DFT results

At the DFT-r2SCAN level, a Sc-on-Ga substitution (ScGa) in rhombohedral indium gallium zinc oxide (R3m, no. 160) shows a shortest Sc–O bond length, q = 0 of 2.00 Å and an off-center distance of the Sc dopant, charge state 0 of 0.02 Å.